formula & space group & case & functional & remark & result & observed \\
\hline
Bi$_{2}$Sb$_{4}$STe$_{8}$ & Cm, no. 8 & 2D form, 1 layer & HSE06+D3 & - & avg. NN distance r$_{NN}$ 2.968 Å; thickness between the outermost atoms 7.404 Å; lattice parameter a 4.233 Å; unit-cell parameter b 11.22 Å & - \\
Sc$_{6}$FeZn$_{5}$ & C2/m, no. 12 & - & DFT-PBEsol & - & DOS within ~0.4 eV of E$_{F}$ 0.701 states/eV per atom & - \\
CsIn$_{5}$S$_{8}$ & C2/m, no. 12 & neutral sulfur vacancy (site 2 of 4), 28-atom cell, from the pure elements & DFT-PBEsol & - & energy of formation 2.03 eV & - \\
Cu$_{2}$ZnSnS$_{4}$ & I-42m, no. 121 & platinum at the tin position, 1 in 4 & optPBE-vdW & doubtful: it includes the strain energy of another functional's geometry & ΔE$_{sub}$ 1.68 eV & - \\
Ag$_{2}$Te$_{2}$S & C2/m, no. 12 & - & SG4 & - & DOS within ~0.4 eV of E$_{F}$ 0.388 states/eV per atom & - \\
ordered PbSi$_{0.5}$Ge$_{3.5}$ & Imm2, no. 44 & - & PET-OMAD-S (machine-learned potential) & - & G$_{Hill}$ 27.48 GPa; Hill-averaged Young's modulus 70.34 GPa; Γ-point frequency of the computational cell's topmost phonon branch 360.8 cm^-1; ΔE$_{mix}$ vs. Imm2 PbSi$_{4}$ and Imm2 PbGe$_{4}$ -0.732 meV atom⁻¹; ν (Hill average) 0.280; aggregate compressional wave velocity V$_{P}$ 3.819 km s⁻¹ & - \\
Nb$_{3}$Au$_{2}$ & I4/mmm, no. 139 & (110) slab, 9.5 Å film & DFT-r2SCAN & - & work function 4.63 eV & - \\
K$_{2}$Mg$_{2}$AsBi & P4mm, no. 99 & calcium at the magnesium position, 1 in 8 & DFT (LDA) & - & calculated maximum bandgap in the neighbourhood of the Fermi energy 0.579 eV; calculated energy separation between the highest filled and lowest empty states 0.579 eV & - \\
TiV3C2Ge2 & P3m1 & neutral V vacancy (site 3 of 3), 32-atom cell, from the pure elements & r2SCAN+D3(BJ)-ATM & - & energy of formation 3.40 eV & - \\
TaNb$_{2}$VN$_{4}$ & P-6m2, no. 187 & - & DFT-HSE06 & doubtful: it includes the strain energy of another functional's geometry & formation energy per atom -1.25 eV per atom & - \\
zinc-blende HgSe & F-43m & Ta substituting for Hg, 1 in 16 & DFT-PBEsol & doubtful: the moment doesn't fit the electron count, so bands are partly filled on this k-mesh & total spin magnetic moment of the cell 0.739 μ_B; maximum spin magnetic moment on a single atom 0.256 μ_B & - \\
La$_{4}$BiAs$_{2}$ & P2$_{1}$/m, no. 11 & phosphorus at the arsenic position, 1 in 8 & DFT-r2SCAN & - & DOS within ~0.4 eV of E$_{F}$ 0.742 states/eV per atom & - \\
BeMg2SeS2 & Cm & - & DFT-PBEsol & - & formation energy per atom -1.15 eV per atom & - \\
Cu$_{3}$N & Pm-3m, no. 221 & beryllium at the copper position, 1 in 24 & DFT-HSE06 & - & calculated maximum bandgap in the neighbourhood of the Fermi energy 0.729 eV; calculated energy separation between the highest filled and lowest empty states 0.000 eV & undoped Cu3N (Pm-3m): band gap 1.75 eV \\
Ni$_{5}$Al & P-62m, no. 189 & (10-10) slab, 7.4 Å film & r2SCAN+rVV10 & - & DOS within ~0.2 eV of E$_{F}$ 0.966 states/eV per atom; spin polarization around the Fermi energy -51.70 %; maximum spin magnetic moment on a single atom 0.705 μ_B & - \\
W$_{3}$VS$_{6}$Se$_{2}$ & Imm2, no. 44 & neutral selenium antisite on the tungsten site (next to 6 S), 24-atom cell & optB88-vdW & - & DOS within ~0.4 eV of E$_{F}$ 0.285 states/eV per atom & - \\
NiCuAl$_{2}$ & Cm, no. 8 & neutral aluminum vacancy (next to 9 Al and 3 Ni), 36-atom cell, from the pure elements & DFT-PBEsol & - & energy of formation 1.51 eV & - \\
hexagonal LiO & P6$_{3}$/mmc, no. 194 & beryllium at the lithium position (site 2 of 2), 1 in 16 & DFT (LDA) & doubtful: it includes the strain energy of another functional's geometry & ΔE$_{sub}$ -0.94 eV & - \\
Rb$_{2}$AgBr$_{3}$Cl & Amm2, no. 38 & neutral silver vacancy, 28-atom cell & r2SCAN+rVV10 & - & DOS within ~0.4 eV of E$_{F}$ 0.460 states/eV per atom & - \\
NaBaSrO6I & F-43m & - & HSEsol & doubtful & orientationally averaged effective hole mass (harmonic average) 1.608 m0 & - \\
PbMnBr4 & P2/m & sheet, 2 layers & HSE06+D3 & - & avg. NN distance r$_{NN}$ 2.772 Å; thickness between the outermost atoms 9.600 Å; mean interlayer d-spacing 6.373 Å & - \\
Y6AsN2S2 & C2/m & (110) surface, 5.3 Å film & SevenNet-0 (machine-learned potential) & - & surface energy 0.63 J/m2 & - \\
alpha-Ta2C & P-3m1 & In substituting for Ta, 1 in 18 & DFT-HSE06 & doubtful: it includes the strain energy of another functional's geometry & ΔE$_{sub}$ 3.70 eV & - \\
LaRuSn$_{3}$ & I4mm, no. 107 & - & DFT-PBEsol & - & bulk modulus B 87 GPa & - \\